| crystal | space group | case | experimental value | method | remark | result |
|---|---|---|---|---|---|---|
| In3AlN4 | P3m1 | - | - | PBEsol | - | average volume per atom 14 Å³/atom |
| NaSb | P21/c | (001) facet, 16.4 Å film | bulk NaSb (monoclinic, P21/c): band gap 0.8 eV (approximate) | PBEsol | - | theoretical E_gap 0.7 eV |
| InGaSe2 | R3m | sheet, 2 layers | - | LDA | doubtful | CBM depth below vacuum 4.9 eV |
| MoSeTe | R3m | - | - | r2SCAN | - | harmonic mean of the directional hole effective masses 1.058 m₀ |
| Cd2MnS3 | Imm2 | - | - | PBEsol | - | softest optical mode frequency at q = 0 (negative if unstable) 50.68 cm⁻¹ |
| NiAs-type CrSb | P63/mmc | (11-20) surface, 6.0 Å film | - | PBE | - | density of states within about 0.4 eV of the Fermi energy 0.660 states/eV per atom; spin polarisation of the electronic states near the Fermi level 27.76 %; max. atomic spin moment ms 3.284 μ_B |
| AlBP2 | P3m1 | (11-20) facet, 3.5 Å film | - | PBEsol | - | E_surf 0.6 J/m2 |
| HfNbSi2O8 | I-4m2 | - | - | PBE | doubtful: the average over energy may be far from the value at the Fermi level itself, and can even change the other way | density of states within about 0.4 eV of the Fermi energy 0.235 states/eV per atom |